{"formula": "Ca3 S1 Se2", "sg": "#164", "xc": "MACE-MPA-0+D3(BJ) (machine-learned potential)", "remark": "without LO-TO splitting", "highest zone-center phonon frequency [cm⁻¹]": 284}